Simulation summary

gaseous Ta(NtBu)F3⁺, doublet, cation of: (tert-butylimido)trifluorotantalum | ωB97X-D3(BJ) | Ta-N distance 1.849 Å | Ta-F distance (center to ligand) 1.836 Å | smallest F-Ta-F angle 107 degrees | largest F-Ta-F angle 114 degrees | smallest F-Ta-N angle 107 degrees | largest F-Ta-N angle 108 degrees
Cu2LiSi (space group Fm-3m), r2SCAN structure | HSE06 + Boltzmann transport with a constant relaxation time (remark: the same calculation in r2SCAN missed its lab check on Hall coefficients for a constant mean free path) | ordinary weak-field Hall coefficient at 295 K (negative if electron-like) 1.29 ×10⁻¹⁰ m³/C
Ge(100)-2×1 with the dangling bond of every dimer atom saturated by one H, etch step (*Ge)2GeF2 + HF(g) + H2O(g) → (*Ge)GeF3 + *GeH + H2O(g) (HF breaking the Ge-Ge back bond, with H2O as the proton's relay; once the site has reacted with 1 HF), 1.28 nm² cell | HSE06-D3(BJ)//r²SCAN+rVV10 (remark: r2SCAN+rVV10 missed its lab check on barriers; a lower path may exist) | activation barrier (from the adsorbed state) 1.77 eV | transition-state energy (relative to the separated reactants) 0.91 eV | reverse barrier (from the adsorbed products) 1.16 eV
AlN (space group P63mc), wurtzite structure, in tension along [0001], other stresses relaxed | r2SCAN | transverse strain (along [2-1-10], at 15% tensile strain) -1.3 % | transverse strain (along [2-1-10], at 15.8% tensile strain) -1.3 % | transverse strain (along [2-1-10], at 17.5% tensile strain) -1.2 % | transverse strain (along [2-1-10], at 20% tensile strain) -1.0 %
Mg⁺ + O⁻ ion-pair channel in gas-phase electron–MgO collisions | ωB97M-V//ωB97X-D3(BJ) (remark: not checked against measurements; spin-contaminated) | thermochemical threshold energy at 0 K 8.32 eV
orthorhombic (Pca2_1) Hf0.5Zr0.5O2(001) ferroelectric capacitor with Ti-terminated TiN(111) electrodes at zero bias, 8 cation planes thick, ordered alloy, rock-salt TiN strained to fit the film, abrupt single-domain model, polarization counted from cubic fluorite, polarized from bottom to top, with one O vacancy between cation planes 4 and 5 from the bottom, on a site that is fourfold in the bulk, one per 79 Å², neutral cell, planes counted from the interface that the polarization points away from | r²SCAN+rVV10 (remark: not checked against measurements; the film became distorted at an interface) | density of states at the Fermi level in cation plane 7 0.062 per eV per cation | density of states at the Fermi level in cation plane 8 0.32 per eV per cation
a-InGaZnO4:F_i, at a site where it rests at charge -1 as a fluoride ion, with F bonded to In at 2.12 Å, In at 2.12 Å, Fermi level at the conduction band minimum, against ½F2 | DD-PBE0 (remark: a learned potential made the glass; not checked against measurements; one site in one model) | formation energy (charge -1) -3.97 eV
aqueous reaction with reactants S(O)2(OH)(OOH) and Ge(OH)2(SiH3)2 and products H2SO4 and Ge(OH)2(SiH3)(OSiH3), undissociated molecules at 1 mol/L in pure water, no explicit solvent | DLPNO-CCSD(T)/CBS//B3LYP-D4 plus ωB97M-V/SMD solvation (remark: checked against only a few measurements) | Gibbs energy of reaction at 25 °C -485.1 kJ/mol
monoclinic HfO2 (space group P21/c), Mg on Hf's site next to N on O's site, charge +2, spin 1/2, on the O site with 3 Hf at a mean 2.08 Å, about C1 symmetry, nucleus: Mg with 4 O at 1.93 to 2.02 Å and 1 N at 2.03 Å, part of the defect, 2.03 Å from the atom with the most spin | DD-PBE0 on HSE06 geometries (remark: the isotropic part lacks core polarization) | isotropic ²⁵Mg hyperfine coupling a -12.3 MHz | axial ²⁵Mg hyperfine coupling b (A∥ = a + 2b) -1.57 MHz
alpha-quartz silicon(IV) oxide (space group P3_221), Cu(i)–C(Si), charge +2, spin 1/2, about C1 symmetry, nucleus: O with 2 Si at 1.63 to 1.65 Å, 2.41 Å from the atom with the most spin | DD-PBE0 on HSE06 geometries | isotropic ¹⁷O hyperfine coupling a -13.9 MHz | axial ¹⁷O hyperfine coupling b (A∥ = a + 2b) -3.96 MHz | quadrupole coupling eQVzz/h of ¹⁷O -4.82 MHz | net spin on the atom (in its Voronoi cell) 0.018 electrons
GaEt3 adsorbed on TiN(111), with a full layer of O in the places of the next N, and H on one O in three, coverage 1.08 per nm², intact | r²SCAN+rVV10 (remark: an idealized termination) | net Bader charge on the adsorbate 0.01 e | work function change on adsorption 0.64 eV
MoOCl3* → MoOCl2* + Cl* on the Mo/N-terminated β-Mo2N(001) surface | RPBE//rev-vdW-DF2 (remark: it probably has a faster way to split) | activation barrier from the adsorbed reactant 0.39 eV | energy of the transition state relative to the gas-phase reactant -3.29 eV
isolated system of one neutral lithium atom and one neutral cobalt atom, lowest electronic state found, relative to the separate atoms | scalar-relativistic r²SCAN (remark: not checked against measurements) | interaction energy (0.3 Å apart) 706.8 eV | interaction energy (0.35 Å apart) 476.0 eV | interaction energy (0.4 Å apart) 333.2 eV | interaction energy (0.45 Å apart) 241.0 eV
aqueous-phase ligand exchange between [Hf(C2O4)(OH)2(H2O)3] and C2H2O4 yielding [Hf(C2O4)2(H2O)4] + H2O, ligand, in any protonation state: oxalate | ωB97M-V/SMD//B3LYP-D4 with 12 explicit outer waters (remark: not checked against measurements, and ωB97M-V/SMD's mean absolute error on binding constants is 1.8 log units) | log10 of the equilibrium constant at 25 °C 12.7 | standard Gibbs energy of reaction at 25 °C -72.5 kJ/mol
rutile TiO2, (001) film at +1% biaxial strain, space group I212121 | r²SCAN+rVV10 (remark: not checked against measurements; its symmetry isn't settled) | strain energy relative to the stress-free cell 7.5 meV per formula unit | mean in-plane stress (positive if tensile) 3.5 GPa
monoclinic ZrO2(-111) hydroxylated to 4.5 bridged OH groups/nm², N atom (bonded to 2 C, and to Zr of the surface) of intact adsorbed pyridine, coverage 0.75 per nm² | HSE06 ΔSCF on r²SCAN+rVV10 geometries (remark: its lab check passed, but had no case like this) | core-level N 1s binding energy (from the vacuum level of the adsorbate-free surface, calibrated to one measured line) 404.58 eV